Simulation summary

Al(111) contact on RbBr(100) by r²SCAN+rVV10 with HSE06 band edges (remark: this method failed a lab check: a barrier's change between two metals on one substrate) → electron barrier 2.30 eV, hole barrier 3.06 eV
ScS(100)/Sr(0001) junction by r²SCAN+rVV10 → work of separation 1.00 J/m², shortest distance across 2.93 Å, contact potential -0.0721 eV
Al(100)/CaHCl(001) junction by r²SCAN+rVV10 → shortest distance across 3.59 Å, interface dipole 0.198 eV
P42/mnm ZnF2(100) on P42/ncm AuI(001) by r²SCAN+rVV10 with HSE06 band edges → valence offset (film less substrate) -5.24 eV, conduction offset (film less substrate) -1.19 eV
Fm-3m RbF(100) on R-3m RbYS2(10-11) by r²SCAN+rVV10 → work of separation 0.246 J/m², shortest distance across 2.61 Å, interface dipole 0.198 eV
V(100) contact on CuRhO$_{2}$(01$\bar{1}$2) by r²SCAN+rVV10 with HSE06 band edges (remark: this method failed a lab check: a barrier's change between two metals on one substrate) → electron barrier 1.04 eV, hole barrier 1.25 eV
BaSe(100)/CdTe(100) junction by r²SCAN+rVV10 → work of separation 0.569 J/m², shortest distance across 2.71 Å, interface dipole -1.45 eV
Be$_{5}$Zn$_{7}$P$_{8}$ (P$\bar{4}$m2, #115) by r²SCAN → shear modulus 48 GPa, Young's modulus 120 GPa
Be$_{3}$Ga$_{8}$GeSi$_{2}$B$_{2}$As$_{16}$ (P$\bar{4}$, #81) by G0W0@r²SCAN (with r²SCAN's spin-orbit coupling added) → theoretical least direct gap by G0W0 with spin-orbit coupling 1.65 eV, theoretical excess of the least direct gap over the band gap by G0W0 with spin-orbit coupling 0.00 eV
Hf in contact with a-HfSiO$_{4}$ by r²SCAN (remark: a learned potential made the glass) → work function of the parted electrode 3.42 eV, unrelaxed work of separation 2.79 J/m²
Ti$_{3}$TaN (Pm$\bar{3}$m, #221), partner: Mg(0001) by r²SCAN → work of adhesion to Mg(0001) by r2SCAN 2.44 J/m², wetting ratio with Mg(0001) by r2SCAN 2.00
PbF$_{2}$(111)/rhombohedral Ga$_{2}$O$_{3}$(0001) heterointerface by r²SCAN+rVV10 with HSE06 band edges → valence offset (film less substrate) -0.00503 eV, conduction offset (film less substrate) 0.789 eV
CaW on amorphous ZrO2 by r²SCAN (remark: a learned potential made the glass; this method failed a lab check: effective work function on HfO₂) → effective work function 3.56 eV
hexagonal CdS(0001)B/Bi$_{2}$Se$_{3}$O$_{10}$(100) junction, lattice match 2 by r²SCAN+rVV10 → work of separation 0.630 J/m², shortest distance across 2.36 Å, interface dipole 0.211 eV
MgV$_{3}$O$_{4}$ (C2/m, #12) by r²SCAN → bulk modulus 185 GPa
I4/mmm Sr2TiO4(001) on I-42m Cu2ZnGeSe4(001) by r²SCAN+rVV10 with HSE06 band edges → valence offset (film less substrate) -1.68 eV, conduction offset (film less substrate) 1.06 eV
ZrH$_{3}$ (zirconium trihydride) (Pm$\bar{3}$n, #223) by r²SCAN → formation energy -0.40 eV/atom
LiF(100)/KI(110) junction by r²SCAN+rVV10 → work of separation 0.203 J/m², shortest distance across 2.78 Å, interface dipole -0.0585 eV
Tl$_{6}$PbCd$_{9}$Te$_{6}$F$_{14}$ (I$\bar{4}$m2, #119) by r²SCAN+rVV10 → theoretical band gap 1.47 eV
W$_{6}$RuC$_{7}$ (P$\bar{6}$m2, #187), species: Ni, start: crystal by GGA-PBEsol (remark: the crystal is unstable) → energy given off on taking up solid Ni 0.11 eV per Ni atom
Sc$_{5}$Ti$_{6}$B$_{10}$C$_{6}$ (P$\bar{3}$m1, #164), partner: Cu(001) by r²SCAN+rVV10 → work of adhesion to Cu(001) by r2SCAN+rVV10 4.70 J/m²
Y$_{3}$NiAl$_{3}$Si$_{2}$ (P$\bar{6}$2m, #189) by r²SCAN → bulk modulus 98 GPa
CaTi$_{2}$O$_{4}$(001) contact on Si(110) by r²SCAN+rVV10 with HSE06 band edges (remark: this method failed a lab check: a barrier's change between two metals on one substrate) → electron barrier 0.720 eV, hole barrier 0.396 eV
Mo(110) coating on In$_{2}$O$_{3}$(110) (bixbyite type) by r²SCAN+rVV10 (remark: this method failed a lab check: a work of adhesion's change between two substrates) → work of separation 2.50 J/m², work of adhesion (at most twice the metal's surface energy) 2.50 J/m², contact angle 105 degrees
TiN(100)/SiB$_{3}$(110) junction by r²SCAN+rVV10 (remark: this method failed a lab check: work of separation) → work of separation 1.67 J/m²
ZnSe/AlP on GaAs0.33P0.67(110) by HSE06 + spin-orbit coupling → hole barrier from the first layer into the second 0.159 eV, theoretical first layer's gap 2.33 eV, theoretical second layer's gap 2.21 eV
Cu$_{2}$ZnGeTe$_{4}$(100)/AlInP$_{2}$(100) [zincblende (110)] heterointerface by r²SCAN+rVV10 with HSE06 band edges → valence offset (film less substrate) 1.13 eV, conduction offset (film less substrate) -0.669 eV
ZrNbAl$_{6}$ (P4/mmm, #123) by r²SCAN → shear modulus 105 GPa, Young's modulus 245 GPa
Fm-3m LaMg3(100) on Fm-3m SrO(100) by r²SCAN+rVV10 (remark: this method failed a lab check: work of separation) → work of separation 1.38 J/m²
In(101)/CaS(100) junction by r²SCAN+rVV10 (remark: this method failed a lab check: work of separation) → work of separation 0.496 J/m²
NaI(100)/MnO(100) junction by r²SCAN+rVV10 → work of separation 0.359 J/m², shortest distance across 3.26 Å, interface dipole -0.500 eV
CaO(100)/Rb$_{2}$S$_{5}$(001) heterointerface by r²SCAN+rVV10 with HSE06 band edges → valence offset (film less substrate) -0.0889 eV, conduction offset (film less substrate) 2.47 eV